Relaxed structures from a DFT study of As on Si's site next to B on C's site in SiC (P63mc)

They can include metastable forms and reference structures, such as a clean host or a free molecule. Learned potentials proposed many of the starting structures, and made any amorphous part.

A periodic cell (AsBC199Si199, charge +1, net moment 1 μB), relaxed in HSE06:
400
Lattice="15.3638 0 0 -7.6819 13.3055 0 0 0 20.1123" pbc="T T T"
Si 3.072 0 0
Si 6.147 0 0
Si 9.219 0 0.001
Si 12.289 0 0.001
Si 15.362 0 0
Si -1.538 2.662 0.001
Si 1.536 2.661 0
Si 4.61 2.662 0
Si 7.684 2.662 0.001
Si 10.755 2.662 0
Si -3.073 5.323 0
Si -0.001 5.323 0
Si 3.073 5.323 -0.001
Si 6.146 5.323 0
Si 9.219 5.323 0
Si -4.609 7.982 0.001
Si -1.536 7.983 0
Si 1.536 7.983 -0.001
Si 4.609 7.983 -0.001
Si 7.681 7.983 0
Si -3.073 10.644 0
Si 0.001 10.644 0
Si 3.072 10.644 0
Si 6.144 10.644 0
Si 9.217 10.643 0
C -0.001 0 1.885
C 3.072 0 1.885
C 6.146 0 1.885
C 9.219 0 1.886
C 12.29 0 1.886
C -1.538 2.662 1.886
C 1.536 2.662 1.885
C 4.609 2.662 1.885
C 7.683 2.662 1.886
C 10.755 2.662 1.886
C -3.073 5.323 1.885
C -0.001 5.323 1.885
C 3.072 5.323 1.884
C 6.146 5.323 1.885
C 9.218 5.323 1.886
C -4.609 7.983 1.886
C -1.536 7.983 1.885
C 1.536 7.983 1.885
C 4.609 7.983 1.885
C 7.681 7.983 1.885
C -6.146 10.644 1.885
C -3.073 10.644 1.885
C 0.001 10.644 1.884
C 3.072 10.644 1.885
C 6.144 10.644 1.884
Si -0.002 1.775 2.51
Si 3.073 1.775 2.509
Si 6.147 1.775 2.51
Si 9.219 1.774 2.513
Si 12.29 1.774 2.513
Si -1.537 4.436 2.513
Si 1.536 4.437 2.51
Si 4.609 4.437 2.51
Si 7.682 4.436 2.513
Si 10.755 4.436 2.513
Si -3.073 7.096 2.513
Si 0 7.097 2.513
Si 3.072 7.097 2.512
Si 6.145 7.097 2.513
Si 9.218 7.096 2.513
Si -4.61 9.757 2.51
Si -1.535 9.757 2.51
Si 1.537 9.757 2.513
Si 4.608 9.757 2.513
Si 7.68 9.757 2.51
Si -6.147 12.418 2.509
Si -3.072 12.418 2.509
Si 0.002 12.418 2.51
Si 3.072 12.418 2.513
Si 6.143 12.418 2.51
C -0.001 1.775 4.403
C 3.073 1.775 4.402
C 6.146 1.775 4.403
C 9.219 1.774 4.405
C 12.29 1.774 4.405
C -1.537 4.436 4.405
C 1.536 4.438 4.402
C 4.609 4.438 4.402
C 7.682 4.436 4.405
C 10.755 4.436 4.405
C -3.073 7.097 4.405
C 0 7.097 4.405
C 3.072 7.097 4.405
C 6.145 7.097 4.405
C 9.218 7.097 4.405
C -4.61 9.757 4.403
C -1.534 9.756 4.402
C 1.537 9.757 4.405
C 4.608 9.757 4.405
C 7.679 9.756 4.402
C -6.147 12.418 4.402
C -3.072 12.419 4.402
C 0.002 12.417 4.402
C 3.072 12.418 4.405
C 6.142 12.417 4.402
Si 3.072 0 5.013
Si 6.15 -0.001 5.014
Si 9.219 0 5.023
Si 12.289 0 5.023
Si 15.358 -0.001 5.014
Si -1.538 2.662 5.022
Si 1.535 2.666 5.014
Si 4.61 2.666 5.014
Si 7.683 2.662 5.022
Si 10.755 2.662 5.024
Si -3.073 5.323 5.025
Si -0.001 5.324 5.023
Si 3.073 5.324 5.022
Si 6.146 5.324 5.023
Si 9.219 5.323 5.025
Si -4.609 7.983 5.023
Si -1.536 7.983 5.023
Si 1.536 7.984 5.025
Si 4.608 7.984 5.025
Si 7.681 7.983 5.023
Si -3.07 10.642 5.014
Si 0.001 10.644 5.023
Si 3.072 10.644 5.025
Si 6.143 10.644 5.023
Si 9.214 10.642 5.014
C 3.072 0 6.91
C 9.219 0 6.911
C 12.289 0 6.911
C -1.538 2.662 6.911
C 1.535 2.667 6.902
C 4.611 2.667 6.902
C 7.683 2.662 6.911
C 10.755 2.662 6.912
C -3.073 5.323 6.912
C 0 5.323 6.912
C 3.073 5.323 6.911
C 6.145 5.324 6.911
C 9.219 5.323 6.912
C -4.609 7.984 6.911
C -1.536 7.984 6.912
C 1.536 7.983 6.913
C 4.608 7.983 6.912
C 7.68 7.983 6.911
C -3.068 10.641 6.902
C 0.001 10.644 6.912
C 3.072 10.644 6.912
C 6.144 10.644 6.911
C 9.212 10.641 6.902
C -1.53 13.304 6.902
C 7.674 13.303 6.901
Si 1.522 0.893 7.497
Si 4.622 0.894 7.498
Si 7.687 0.889 7.534
Si 10.754 0.889 7.538
Si 13.822 0.889 7.534
Si 12.29 3.55 7.539
Si -0.004 3.551 7.534
Si 3.073 3.55 7.531
Si 6.149 3.551 7.534
Si 9.22 3.55 7.539
Si -1.537 6.21 7.538
Si 1.536 6.21 7.538
Si 4.609 6.21 7.539
Si 7.682 6.21 7.538
Si 10.755 6.21 7.539
Si -3.072 8.867 7.534
Si 0.001 8.87 7.539
Si 3.072 8.871 7.54
Si 6.144 8.87 7.539
Si 9.216 8.867 7.534
Si -4.611 11.517 7.496
Si -1.534 11.531 7.533
Si 1.537 11.532 7.539
Si 4.607 11.532 7.539
Si 7.678 11.53 7.533
C 1.498 0.905 9.393
C 4.645 0.906 9.394
C 7.687 0.891 9.429
C 10.755 0.89 9.431
C 13.822 0.89 9.429
C -0.002 3.549 9.43
C 3.073 3.546 9.43
C 6.149 3.549 9.43
C 9.22 3.551 9.432
C 12.291 3.551 9.433
C -1.537 6.21 9.432
C 1.537 6.209 9.433
C 4.609 6.208 9.433
C 7.683 6.21 9.431
C 10.755 6.212 9.433
C -3.073 8.87 9.43
C 0 8.871 9.433
C 3.072 8.87 9.433
C 6.144 8.87 9.433
C 9.217 8.868 9.43
C -4.611 11.489 9.393
C -1.535 11.534 9.431
C 1.537 11.533 9.433
C 4.607 11.532 9.433
C 7.679 11.532 9.431
As 3.072 0 10.025
Si 9.224 0.001 10.054
Si 12.284 0 10.054
Si 1.532 2.681 10.052
Si 4.616 2.683 10.053
Si 7.688 2.665 10.054
Si 10.755 2.664 10.054
Si 13.823 2.663 10.055
Si -3.073 5.324 10.055
Si -0.001 5.326 10.051
Si 3.073 5.326 10.053
Si 6.148 5.326 10.052
Si 9.22 5.324 10.055
Si -4.61 7.983 10.056
Si -1.533 7.982 10.053
Si 1.537 7.984 10.054
Si 4.607 7.983 10.054
Si 7.678 7.981 10.054
Si -3.054 10.633 10.057
Si 0.006 10.643 10.055
Si 3.072 10.644 10.055
Si 6.138 10.641 10.056
Si 9.196 10.629 10.06
Si -1.509 13.3 10.058
Si 7.652 13.297 10.06
C 6.189 0.005 11.943
C 9.23 0.003 11.94
C 12.278 0.001 11.94
C -1.539 2.663 11.941
C 1.53 2.656 11.939
C 4.625 2.668 11.94
C 7.69 2.666 11.941
C 10.756 2.665 11.94
C -3.073 5.326 11.941
C -0.003 5.32 11.939
C 3.074 5.318 11.941
C 6.151 5.324 11.939
C 9.221 5.326 11.941
C -4.609 7.99 11.942
C -1.536 7.981 11.939
C 1.536 7.981 11.941
C 4.607 7.98 11.941
C 7.678 7.977 11.94
C -3.069 10.64 11.94
C 0.004 10.645 11.942
C 3.071 10.643 11.941
C 6.137 10.642 11.942
C 9.2 10.625 11.941
C 7.635 13.304 11.943
B -4.622 13.266 11.96
Si -0.014 1.77 12.579
Si 6.165 1.778 12.579
Si 9.225 1.776 12.572
Si 12.287 1.774 12.572
Si 3.088 1.858 12.629
Si -1.541 4.436 12.573
Si 1.535 4.448 12.579
Si 7.688 4.439 12.573
Si 10.755 4.438 12.571
Si 4.617 4.452 12.578
Si -3.075 7.098 12.573
Si 0.003 7.098 12.575
Si 3.072 7.098 12.573
Si 6.142 7.097 12.574
Si 9.218 7.098 12.573
Si 7.665 9.746 12.576
Si -4.614 9.764 12.579
Si -1.523 9.754 12.578
Si 1.54 9.755 12.573
Si 4.603 9.754 12.573
Si -6.228 12.4 12.61
Si -2.987 12.416 12.618
Si 0.028 12.42 12.576
Si 3.072 12.418 12.573
Si 6.116 12.416 12.575
C -0.002 1.771 14.468
C 3.076 1.788 14.488
C 6.15 1.774 14.468
C 9.22 1.775 14.463
C 12.29 1.774 14.463
C -1.538 4.435 14.463
C 1.536 4.434 14.464
C 4.611 4.435 14.464
C 7.684 4.436 14.463
C 10.755 4.436 14.462
C -3.074 7.098 14.463
C 0 7.095 14.463
C 3.072 7.094 14.462
C 6.144 7.095 14.463
C 9.218 7.098 14.463
C -4.611 9.763 14.467
C -1.534 9.757 14.464
C 1.536 9.756 14.463
C 4.606 9.755 14.463
C 7.677 9.754 14.465
C -6.167 12.412 14.493
C -3.052 12.416 14.492
C 0.006 12.419 14.466
C 3.072 12.417 14.464
C 6.138 12.417 14.466
Si 6.159 0.002 15.104
Si 9.222 0.002 15.089
Si 12.287 0 15.089
Si 1.525 2.663 15.1
Si 4.622 2.665 15.102
Si 7.688 2.664 15.089
Si 10.755 2.663 15.086
Si 13.823 2.662 15.088
Si -3.074 5.323 15.086
Si -0.004 5.322 15.088
Si 3.073 5.322 15.09
Si 6.15 5.323 15.089
Si 9.22 5.324 15.086
Si -4.61 7.985 15.087
Si -1.537 7.981 15.088
Si 1.536 7.982 15.087
Si 4.608 7.982 15.087
Si 7.681 7.981 15.088
Si -3.07 10.638 15.098
Si 0.003 10.644 15.089
Si 3.072 10.644 15.087
Si 6.141 10.643 15.088
Si 9.211 10.638 15.099
Si -4.613 13.296 15.088
Si 7.668 13.303 15.102
C 3.072 -0.001 16.971
C 6.151 0.002 16.981
C 9.219 0.001 16.973
C 12.289 0.001 16.973
C 15.358 0.001 16.981
C -1.538 2.662 16.972
C 1.534 2.661 16.977
C 4.612 2.662 16.979
C 7.684 2.662 16.973
C 10.755 2.662 16.971
C -3.073 5.323 16.97
C 0 5.322 16.971
C 3.073 5.321 16.971
C 6.146 5.322 16.972
C 9.219 5.323 16.97
C -4.61 7.984 16.971
C -1.536 7.983 16.971
C 1.536 7.983 16.97
C 4.608 7.982 16.97
C 7.681 7.982 16.972
C -3.072 10.642 16.977
C 0 10.644 16.972
C 3.072 10.644 16.971
C 6.144 10.644 16.972
C 9.216 10.641 16.978
Si 1.534 0.885 17.604
Si 4.61 0.886 17.604
Si 7.686 0.889 17.606
Si 10.755 0.888 17.602
Si 13.823 0.889 17.606
Si -0.004 3.549 17.604
Si 3.073 3.549 17.604
Si 6.15 3.55 17.605
Si 9.22 3.55 17.601
Si 12.29 3.549 17.601
Si -1.537 6.209 17.601
Si 1.536 6.209 17.601
Si 4.61 6.209 17.601
Si 7.683 6.209 17.601
Si 10.755 6.21 17.6
Si -3.073 8.868 17.604
Si 0 8.87 17.601
Si 3.072 8.87 17.6
Si 6.144 8.87 17.601
Si 9.217 8.867 17.604
Si -4.61 11.529 17.604
Si -1.535 11.531 17.604
Si 1.537 11.532 17.601
Si 4.608 11.532 17.601
Si 7.679 11.53 17.604
C 1.536 0.887 19.493
C 4.609 0.887 19.493
C 7.683 0.888 19.494
C 10.754 0.888 19.492
C 13.825 0.888 19.494
C -0.001 3.549 19.493
C 3.073 3.548 19.492
C 6.147 3.549 19.493
C 9.219 3.549 19.491
C 12.291 3.549 19.491
C -1.537 6.209 19.491
C 1.536 6.209 19.49
C 4.609 6.209 19.491
C 7.682 6.209 19.491
C 10.755 6.209 19.491
C -3.073 8.869 19.493
C 0 8.87 19.491
C 3.072 8.87 19.491
C 6.145 8.87 19.491
C 9.218 8.869 19.493
C -4.61 11.531 19.493
C -1.536 11.531 19.493
C 1.536 11.532 19.491
C 4.608 11.532 19.491
C 7.68 11.531 19.493

A periodic cell (AsBC199Si199), relaxed in HSE06:
400
Lattice="15.3638 0 0 -7.6819 13.3055 0 0 0 20.1123" pbc="T T T"
Si 9.219 0.001 -0.002
Si 12.292 0.002 0
Si 1.537 2.661 -0.001
Si 10.756 2.661 -0.001
Si 13.826 2.659 0
Si -3.073 5.322 -0.002
Si 0 5.321 0
Si 3.073 5.324 -0.002
Si -1.536 7.982 -0.002
Si 1.537 7.983 -0.001
Si 4.608 7.982 -0.002
Si 0.001 10.644 -0.002
Si 3.074 10.645 0
Si 6.146 10.644 -0.001
C 3.127 0.013 1.874
C 6.155 0.002 1.884
C 9.21 0.001 1.885
C 12.26 0 1.886
B 15.336 0.016 1.875
C -1.552 2.688 1.886
C 1.551 2.691 1.888
C 4.614 2.663 1.884
C 7.683 2.662 1.885
C 10.753 2.662 1.886
C -3.077 5.329 1.885
C -0.001 5.327 1.886
C 3.077 5.33 1.885
C 6.147 5.322 1.884
C 9.218 5.321 1.885
C -1.537 7.984 1.886
C 1.535 7.984 1.886
C 4.604 7.976 1.885
C 7.683 7.978 1.884
C 10.758 7.974 1.884
C -3.07 10.643 1.886
C -0.001 10.645 1.886
C 3.068 10.643 1.886
C 6.127 10.617 1.888
C 9.234 10.591 1.874
Si -0.004 1.825 2.53
Si 3.074 1.8 2.518
Si 6.149 1.776 2.514
Si 9.219 1.774 2.513
Si 12.292 1.774 2.514
Si -1.544 4.445 2.513
Si 1.543 4.449 2.514
Si 4.61 4.44 2.513
Si 7.682 4.435 2.513
Si 10.755 4.435 2.513
Si -3.071 7.093 2.514
Si 0 7.098 2.514
Si 3.072 7.097 2.514
Si 6.142 7.094 2.513
Si 9.218 7.092 2.514
Si -4.589 9.732 2.518
Si 4.6 9.745 2.514
Si 7.661 9.744 2.518
Si -1.532 9.755 2.515
Si 1.535 9.757 2.514
As -6.138 12.414 2.514
Si -3.041 12.414 2.518
Si 0.004 12.419 2.514
Si 3.06 12.42 2.513
Si 6.099 12.396 2.53
C -0.001 1.797 4.432
C 3.07 1.775 4.409
C 6.145 1.775 4.407
C 9.218 1.774 4.406
C 12.292 1.774 4.41
C -1.539 4.441 4.408
C 1.538 4.441 4.408
C 4.609 4.436 4.406
C 7.681 4.436 4.406
C 10.754 4.436 4.406
C -3.073 7.097 4.407
C -0.001 7.098 4.407
C 3.072 7.097 4.407
C 6.145 7.096 4.406
C 9.218 7.096 4.407
C -4.607 9.755 4.408
C -1.536 9.757 4.407
C 1.535 9.757 4.407
C 4.605 9.754 4.408
C 7.68 9.759 4.409
C -3.069 12.418 4.408
C -0.001 12.419 4.407
C 3.067 12.418 4.408
C 6.125 12.408 4.432
C -6.131 12.41 4.459
Si 3.093 0.009 5.047
Si 6.15 0.002 5.03
Si 9.217 0.001 5.029
Si 12.283 -0.001 5.036
Si 15.341 0.014 5.026
Si -1.54 2.669 5.036
Si 1.534 2.67 5.038
Si 4.61 2.664 5.029
Si 7.683 2.662 5.028
Si 10.756 2.661 5.028
Si -3.074 5.323 5.029
Si -0.001 5.324 5.028
Si 3.072 5.325 5.029
Si 6.146 5.322 5.028
Si 9.218 5.321 5.028
Si -1.536 7.983 5.028
Si 1.536 7.984 5.028
Si 4.607 7.983 5.029
Si 7.68 7.981 5.029
Si 10.755 7.978 5.03
Si -3.07 10.643 5.031
Si 0.001 10.645 5.028
Si 3.071 10.645 5.028
Si 6.136 10.643 5.038
Si 9.221 10.622 5.047
C 0 0 6.914
C 3.075 0.002 6.923
C 6.145 0.001 6.915
C 9.217 0.001 6.915
C 12.286 0.002 6.921
C 1.54 2.665 6.922
C 4.609 2.662 6.915
C 7.681 2.662 6.914
C 10.753 2.662 6.915
C 13.823 2.665 6.921
C -3.074 5.323 6.915
C -0.001 5.323 6.915
C 3.073 5.323 6.915
C 6.145 5.323 6.914
C 9.218 5.323 6.914
C -4.61 7.983 6.915
C -1.537 7.984 6.914
C 1.536 7.984 6.914
C 4.609 7.983 6.915
C 7.681 7.983 6.915
C -3.073 10.645 6.915
C -0.001 10.645 6.914
C 3.072 10.645 6.915
C 6.144 10.64 6.922
C 9.218 10.642 6.923
Si 1.534 0.89 7.545
Si 4.612 0.89 7.548
Si 7.682 0.888 7.544
Si 10.752 0.889 7.546
Si 13.824 0.889 7.545
Si -0.001 3.55 7.545
Si 6.146 3.549 7.543
Si 9.218 3.549 7.543
Si 12.288 3.549 7.546
Si 3.074 3.551 7.547
Si -1.537 6.209 7.543
Si 1.536 6.21 7.543
Si 4.609 6.21 7.544
Si 7.681 6.208 7.543
Si 10.754 6.208 7.544
Si -3.073 8.869 7.544
Si 0 8.871 7.543
Si 3.072 8.871 7.543
Si 6.144 8.868 7.547
Si 9.217 8.866 7.548
Si -4.608 11.531 7.548
Si -1.535 11.532 7.544
Si 1.536 11.532 7.543
Si 4.607 11.532 7.545
Si 7.678 11.532 7.545
C 1.536 0.888 9.436
C 4.61 0.888 9.437
C 7.681 0.888 9.435
C 10.753 0.888 9.437
C 13.827 0.888 9.436
C 0 3.549 9.436
C 3.074 3.549 9.437
C 6.146 3.549 9.435
C 9.217 3.549 9.435
C 12.289 3.549 9.437
C -1.537 6.21 9.435
C 1.536 6.21 9.435
C 4.609 6.209 9.435
C 7.681 6.209 9.435
C 10.754 6.21 9.435
C -3.073 8.87 9.435
C 0 8.871 9.434
C 3.072 8.87 9.435
C 6.145 8.869 9.437
C 9.218 8.869 9.437
C -4.609 11.532 9.436
C -1.537 11.532 9.435
C 1.536 11.532 9.435
C 4.608 11.531 9.436
C 7.681 11.532 9.436
Si -0.001 0.001 10.056
Si 3.073 0.001 10.056
Si 6.146 0.001 10.057
Si 9.217 0.001 10.056
Si 12.29 0.001 10.056
Si -1.537 2.662 10.056
Si 1.536 2.662 10.056
Si 4.61 2.663 10.058
Si 7.682 2.662 10.056
Si 10.753 2.662 10.057
Si -3.074 5.323 10.056
Si 0 5.323 10.056
Si 3.073 5.323 10.056
Si 6.145 5.323 10.056
Si 9.218 5.322 10.056
Si -4.609 7.983 10.057
Si -1.536 7.983 10.056
Si 1.536 7.984 10.056
Si 4.608 7.983 10.057
Si 7.681 7.982 10.058
Si -6.146 10.644 10.057
Si -3.072 10.644 10.056
Si 0 10.645 10.056
Si 3.072 10.644 10.056
Si 6.144 10.644 10.056
C 0 0 11.94
C 3.073 0 11.941
C 6.146 0 11.942
C 9.217 0 11.942
C 12.29 0 11.941
C -1.537 2.662 11.941
C 1.536 2.662 11.941
C 4.61 2.662 11.942
C 7.682 2.662 11.942
C 10.754 2.662 11.942
C -3.073 5.323 11.942
C 0 5.323 11.941
C 3.073 5.323 11.942
C 6.145 5.322 11.942
C 9.218 5.322 11.942
C -4.609 7.983 11.942
C -1.537 7.984 11.941
C 1.536 7.984 11.941
C 4.608 7.983 11.942
C 7.682 7.983 11.942
C -6.146 10.644 11.941
C -3.072 10.644 11.941
C 0 10.645 11.941
C 3.072 10.644 11.941
C 6.145 10.644 11.941
Si -0.001 1.775 12.568
Si 3.073 1.775 12.569
Si 6.146 1.774 12.57
Si 9.218 1.774 12.571
Si 12.29 1.775 12.569
Si -1.537 4.436 12.569
Si 1.536 4.437 12.569
Si 4.609 4.436 12.57
Si 7.682 4.435 12.57
Si 10.754 4.436 12.571
Si -3.073 7.096 12.57
Si 0 7.097 12.57
Si 3.072 7.097 12.571
Si 6.145 7.096 12.57
Si 9.218 7.096 12.57
Si -4.609 9.757 12.569
Si -1.536 9.757 12.57
Si 1.536 9.757 12.57
Si 4.608 9.757 12.569
Si 7.681 9.757 12.569
Si -6.146 12.419 12.568
Si -3.072 12.418 12.569
Si 0 12.418 12.57
Si 3.072 12.418 12.569
Si 6.145 12.419 12.568
C 0 1.775 14.458
C 3.073 1.775 14.459
C 6.146 1.774 14.462
C 9.218 1.774 14.462
C 12.291 1.775 14.46
C -1.536 4.437 14.459
C 1.536 4.437 14.459
C 4.609 4.436 14.462
C 7.682 4.435 14.462
C 10.755 4.436 14.462
C -3.072 7.097 14.462
C 0 7.097 14.462
C 3.072 7.097 14.462
C 6.145 7.096 14.462
C 9.218 7.096 14.462
C -4.608 9.757 14.459
C -1.536 9.757 14.462
C 1.536 9.757 14.462
C 4.607 9.757 14.459
C 7.682 9.757 14.46
C -6.145 12.418 14.458
C -3.071 12.418 14.459
C 0 12.418 14.462
C 3.071 12.418 14.459
C 6.145 12.418 14.458
Si -0.001 0.001 15.079
Si 3.074 -0.001 15.077
Si 6.146 0 15.081
Si 9.218 0 15.082
Si 12.289 -0.001 15.079
Si -1.537 2.663 15.079
Si 1.536 2.664 15.078
Si 4.609 2.662 15.082
Si 7.682 2.661 15.083
Si 10.755 2.661 15.083
Si -3.073 5.323 15.082
Si 0 5.323 15.082
Si 3.072 5.323 15.082
Si 6.145 5.323 15.083
Si 9.218 5.322 15.083
Si -4.609 7.983 15.082
Si -1.536 7.983 15.083
Si 1.536 7.984 15.083
Si 4.608 7.984 15.082
Si 7.681 7.983 15.082
Si -6.144 10.644 15.077
Si -3.072 10.644 15.081
Si 0 10.644 15.083
Si 3.072 10.645 15.082
Si 6.143 10.644 15.078
C 0 0 16.962
C 3.077 -0.001 16.96
C 6.147 0 16.968
C 9.218 0 16.968
C -1.537 2.665 16.961
C 1.537 2.666 16.96
C 4.609 2.662 16.967
C 7.682 2.661 16.969
C 10.755 2.661 16.968
C -3.073 5.323 16.968
C 0 5.323 16.969
C 3.073 5.323 16.968
C 6.145 5.322 16.968
C 9.218 5.322 16.969
C -4.608 7.983 16.968
C -1.536 7.983 16.969
C 1.536 7.984 16.969
C 4.608 7.983 16.968
C 7.681 7.983 16.967
C -6.142 10.642 16.96
C -3.072 10.644 16.968
C 0 10.644 16.969
C 3.072 10.644 16.969
C 6.142 10.642 16.96
C 4.605 13.304 16.961
Si 1.541 0.892 17.581
Si 4.611 0.888 17.592
Si 7.683 0.887 17.596
Si 10.755 0.887 17.597
Si 13.821 0.891 17.585
Si -0.001 3.548 17.596
Si 3.072 3.549 17.596
Si 6.146 3.549 17.597
Si 9.219 3.548 17.597
Si 12.291 3.548 17.597
Si -1.536 6.209 17.598
Si 1.536 6.209 17.598
Si 4.609 6.21 17.597
Si 7.682 6.209 17.597
Si 10.755 6.208 17.596
Si -3.072 8.87 17.597
Si 0 8.87 17.598
Si 3.073 8.871 17.598
Si 6.144 8.871 17.596
Si 9.218 8.868 17.592
Si -4.609 11.532 17.589
Si -1.536 11.532 17.597
Si 1.537 11.532 17.598
Si 4.609 11.532 17.596
Si 7.68 11.525 17.581
C 1.549 0.896 19.46
C 4.615 0.889 19.487
C 7.683 0.888 19.488
C 10.752 0.887 19.488
C 13.813 0.896 19.463
C 0 3.548 19.489
C 6.146 3.549 19.489
C 9.218 3.548 19.489
C 3.074 3.551 19.488
C 12.29 3.55 19.488
C -1.537 6.21 19.49
C 1.536 6.21 19.49
C 4.609 6.209 19.488
C 7.682 6.208 19.489
C 10.754 6.208 19.488
C -3.073 8.87 19.49
C 0 8.871 19.49
C 3.072 8.871 19.49
C 6.144 8.868 19.488
C 9.22 8.865 19.487
C -4.609 11.532 19.487
C -1.536 11.532 19.49
C 1.536 11.532 19.49
C 4.609 11.532 19.489
C 7.681 11.516 19.46
Si 3.074 0.007 20.083
Si 6.15 0.001 20.108
Si 15.36 0.003 20.06
Si 4.609 2.665 20.108
Si 7.683 2.662 20.11
Si 6.145 5.323 20.109
Si 9.218 5.321 20.11
Si -4.607 7.98 20.108
Si 7.679 7.982 20.108
Si -3.071 10.644 20.109
Si 9.213 10.64 20.083
